Calculated properties

| Crystal | Space group | Theory | Energy above the rivals' mixture by the RPA [meV per atom] |
|---|---|---|---|
| HgCdSeS | I212121 | the RPA on the rivals' mixture (on r2SCAN's orbitals) | 47 |